DFT results

With LAK ΔSCF on r2SCAN geometries, we obtain for a Ga atom (neighbours O at 1.83, 1.84, 1.84 and 1.89 Å; nearest metal Zn at 2.96 Å) in amorphous gallium-zinc oxide (1:5 Ga:Zn) (pristine, quenched model 2) (remark: not checked against measurements; a learned potential made the glass) a Ga 2p core-level binding energy shift relative to the Ga average in the defect-free film of -0.19 eV.
With PBEsol ΔSCF on HSE06 geometries, we obtain for a Ga atom (bonded to 4 O at 1.79 to 1.94 Å; 5.2 Å into the amorphous InGaZn4O7 from the interface) in a stack of amorphous HfO2 on amorphous InGaZn4O7 (remark: atoms' shifts narrowly missed their lab check; one small model of the interface) a Ga 2p XPS peak shift towards higher binding energy from the average position inside the amorphous InGaZn4O7 of 0.16 eV, a Ga 2p BE shift due to initial-state effects, relative to the average BE inside the a-InGaZn4O7 layer of 0.18 eV and a final-state screening component of the Ga 2p XPS shift from the mean line in the bulk-like region of the amorphous InGaZn4O7 of -0.02 eV.
Calculations on the nearest metal to an H on metal at an O vacancy holding two H (charge +2) in non-crystalline InGaZnO4 with r2SCAN ΔSCF (remark: not checked against measurements; a learned potential made the glass; without the cell's charged background, about 0.2 eV higher per unit of positive charge; some sites include a lasting rearrangement of the glass) yield a Ga 2p BE shift vs. the defect-free film's Ga mean (average of 6 Ga sites) of 0.35 eV, a Ga 2p XPS binding-energy shift from the element's average in the defect-free film (lowest of 6 sites occupied by Ga) of 0.10 eV, a XPS binding-energy shift of Ga 2p from the gallium average in the defect-free film (highest value among 6 sites where the probed atom is Ga) of 0.70 eV, a Zn 2p BE shift vs. the defect-free film's Zn mean (average of 5 Zn sites) of 0.57 eV, a Zn 2p XPS binding-energy shift from the element's average in the defect-free film (lowest of 5 sites occupied by Zn) of 0.15 eV and a XPS binding-energy shift of Zn 2p from the zinc average in the defect-free film (highest value among 5 sites where the probed atom is Zn) of 1.30 eV.
With LAK ΔSCF on r2SCAN geometries, we obtain for a Ga atom (with a share of the trapped electrons; neighbours O at 1.88, 1.94 and 1.95 Å; nearest metal Ga at 2.41 Å; 3.75 Å from the defect) at interstitial H (charge -1; as a hydroxyl; nearest metals Ga at 2.2 Å, Ga at 2.7 Å, Ga at 3.0 Å, Ga at 3.2 Å and Ga at 3.3 Å) in amorphous Ga2O3 (remark: not checked against measurements; a learned potential made the glass; metals trap two of the electrons, and in HSE06 such forms are almost never as stable as charge +1; includes a lasting rearrangement of the glass; without the cell's charged background, about 0.2 eV higher per unit of positive charge) a Ga 2p core-level binding energy shift relative to the Ga average in the defect-free film of -0.80 eV.
Calculations on the As-P pair (As_N–P_N) in hexagonal GaN (charge +2, atom: Ga with 2 N at 1.85 Å, 1 P at 2.26 Å, 1 As at 2.33 Å and 1 Ga at 2.70 Å, 2.3 Å from the defect) with HSE06 ΔSCF on r2SCAN geometries (remark: such values missed their lab check, which had only other elements) yield a Ga 2p core-level shift (CLS) referenced to the ideal bulk crystal of 1.37 eV.
With HSE06 ΔSCF on r2SCAN geometries, we obtain for a Ga atom (with a share of the trapped electrons; neighbours O at 1.87, 1.88 and 1.90 Å; nearest metal Ga at 2.57 Å; 1.66 Å from the defect) at an O vacancy (charge 0; the missing O was bonded to 3 Ga; nearest metals Ga at 1.4 Å, Ga at 1.7 Å, Ga at 1.9 Å, Zn at 3.5 Å and Zn at 3.5 Å) in amorphous indium gallium zinc oxide with an atomic ratio of In:Ga:Zn = 1:3:2 (remark: not checked against measurements; a learned potential made the glass) a Ga 2p core-level binding energy shift relative to the Ga average in the defect-free film of -0.69 eV.
Calculations on a Ga atom (with a share of the trapped electrons; neighbours O at 1.88, 1.89 and 1.95 Å; nearest metal Ga at 2.77 Å; 1.53 Å from the defect) at an O vacancy (charge 0; the missing O was bonded to 2 In and 2 Ga; nearest metals Ga at 1.5 Å, Ga at 1.9 Å, In at 2.4 Å, In at 2.5 Å and Zn at 3.5 Å) in amorphous indium gallium zinc oxide with an atomic ratio of In:Ga:Zn = 4:2:3 with HSE06 ΔSCF on r2SCAN geometries (remark: not checked against measurements; a learned potential made the glass; it may ionize in a larger cell) yield a Ga 2p core-level binding energy shift relative to the Ga average in the defect-free film of -0.65 eV.
With PBEsol ΔSCF on r2SCAN geometries, we obtain for the Ga-vacancy pair (Ga_Sn–V_O) in rutile SnO2 (charge +1, atom: Ga with 5 O at 1.84 to 1.98 Å, part of the defect) (remark: such values missed their lab check, which had only other elements) a Ga 2p BE shift referenced to the gallium-on-tin defect with charge -1 of 0.88 eV.
With PBEsol ΔSCF on HSE06 geometries, we obtain for a Ga atom (bonded to 3 N at 1.98 to 2.11 Å and 1 Ga at 2.68 Å; 1.8 Å from the defect's centre; 5.9 Å into the Al0.25Ga0.75N from the interface at the Ga face (0001) of Al0.25Ga0.75N) at an N vacancy (charge -1; 6.1 Å into the Al0.25Ga0.75N from the interface at the N face (000-1) of Al0.25Ga0.75N) in a stack of Al0.25Ga0.75N(0001) with an overlayer of Al2O3 (remark: atoms' shifts narrowly missed their lab check; one small model of the interface; the glass has partly ordered) an EB(Ga 2p, with defect) − EB(Ga 2p, same atom without defect) of -0.84 eV, an initial-state term of ΔEB(Ga 2p) relative to the same atom in the defect-free model of -0.30 eV and a final-state term of ΔEB(Ga 2p) relative to the same atom in the defect-free model of -0.54 eV.
With r2SCAN ΔSCF, we obtain for the nearest metal to an H on metal at an O vacancy holding one H (charge +1) in amorphous gallium-zinc oxide (5:1 Ga:Zn) (remark: not checked against measurements; a learned potential made the glass; without the cell's charged background, about 0.2 eV higher per unit of positive charge; some sites include a lasting rearrangement of the glass) a Ga 2p BE shift vs. the defect-free film's Ga mean (average of 6 Ga sites) of 0.09 eV, a Ga 2p XPS binding-energy shift from the element's average in the defect-free film (lowest of 6 sites occupied by Ga) of -0.13 eV and a XPS binding-energy shift of Ga 2p from the gallium average in the defect-free film (highest value among 6 sites where the probed atom is Ga) of 0.29 eV.
With LAK ΔSCF on r2SCAN geometries, we obtain for a Ga atom (neighbours O at 1.81, 1.82, 1.85 and 1.89 Å; nearest metal Zn at 2.84 Å) in amorphous In-Ga-Zn oxide (In:Ga:Zn = 1:1:2) (defect-free, quenched sample 2) (remark: not checked against measurements; a learned potential made the glass) a Ga 2p core-level binding energy shift relative to the Ga average in the defect-free film of 0.10 eV.
With r2SCAN ΔSCF on HSE06 geometries, we obtain for a Ga atom (bonded to 4 O at 1.76 to 1.92 Å; 5.9 Å from the defect's centre; 2.2 Å into the amorphous InGaZnO4 from the interface) at C on O's site with added H (charge +4; spin moment 1 μB; 0.4 Å into the amorphous InGaZnO4 from the interface) in a stack of amorphous Al2O3 on amorphous InGaZnO4 (remark: atoms' shifts narrowly missed their lab check; one small model of the interface; the mean of any spin-split line; includes a wider rearrangement of the stack; atoms move off their sites; a lower structure may be missing) an EB(Ga 2p, with defect) − EB(Ga 2p, same atom without defect) of 0.52 eV.
With PBEsol ΔSCF on HSE06 geometries, we obtain for a Ga atom (bonded to 1 H at 1.76 Å and 4 N at 1.99 to 2.03 Å; bonded to the added H; 1.6 Å into the GaN from the interface at the N face (000-1) of GaN) at interstitial H (charge -1; 2.2 Å into the GaN from the interface at the N face (000-1) of GaN) in a stack of Al2O3 on GaN(0001) (remark: atoms' shifts narrowly missed their lab check; one small model of the interface; the glass has partly ordered) an EB(Ga 2p, with defect) − EB(Ga 2p, same atom without defect) of -0.75 eV, an initial-state term of ΔEB(Ga 2p) relative to the same atom in the defect-free model of -0.71 eV and a final-state term of ΔEB(Ga 2p) relative to the same atom in the defect-free model of -0.04 eV.
With LAK ΔSCF on r2SCAN geometries, we obtain for a Ga atom (neighbours O at 1.85, 1.90, 1.95 and 2.02 Å; H at 1.68 Å; nearest metal In at 3.11 Å; 1.68 Å from the defect) at an O vacancy holding one H (charge +1; as H on metal; the missing O was bonded to 1 In and 3 Ga; nearest metals Ga at 1.8 Å, In at 2.0 Å, Ga at 2.5 Å, Ga at 2.7 Å and Ga at 3.0 Å) in amorphous In-Ga oxide (In:Ga = 1:1) (remark: not checked against measurements; a learned potential made the glass; without the cell's charged background, about 0.2 eV higher per unit of positive charge) a Ga 2p core-level binding energy shift relative to the Ga average in the defect-free film of 0.18 eV.
With r2SCAN ΔSCF, we obtain for a Ga atom (neighbours O at 1.83, 1.88 and 1.94 Å; H at 1.57 Å; nearest metal Zn at 3.04 Å; 1.57 Å from the defect) at an O vacancy holding one H (charge -1; as H on metal; the missing O was bonded to 1 Ga and 3 Zn; nearest metals Zn at 1.4 Å, Zn at 1.4 Å, Zn at 1.6 Å, Zn at 3.4 Å and Zn at 3.4 Å) in amorphous In-Ga-Zn oxide (In:Ga:Zn = 1:3:6) (remark: not checked against measurements; a learned potential made the glass; metals trap two of the electrons, and in HSE06 such forms are almost never as stable as charge +1; without the cell's charged background, about 0.2 eV higher per unit of positive charge) a Ga 2p core-level binding energy shift relative to the Ga average in the defect-free film of -0.26 eV.
Calculations on a Ga atom (bonded to 4 N at 1.89 to 2.33 Å and 1 H at 1.94 Å; bonded to the added H; 1.7 Å into the Al0.25Ga0.75N from the interface at the N face (000-1) of GaN) at interstitial H (charge +1; 0.2 Å into the GaN from the interface at the N face (000-1) of GaN) in a stack of Al0.25Ga0.75N grown pseudomorphically on GaN(0001) with r2SCAN ΔSCF on HSE06 geometries (remark: atoms' shifts narrowly missed their lab check; one small model of the interface; the alloy is an ordered stand-in; includes this model's interface dipole) yield a Ga 2p binding energy shift referenced to the average in the interior of defect-free GaN of 1.13 eV.